Calculated properties

When ordered In$_{0.5}$Al$_{0.5}$Sb (space group No. 156) is calculated with r2SCAN+D3(BJ), the calculated bandgap is 0.66 eV.